Crystal  Symmetry  Method  Rigidity modulus [GPa]  Young's modulus E [GPa]
ordered MoSe0.5S1.5  P2_1/m, No. 11  r2SCAN+rVV10  38  92
CsGeSe3  P-1, No. 2  r2SCAN+rVV10  6  17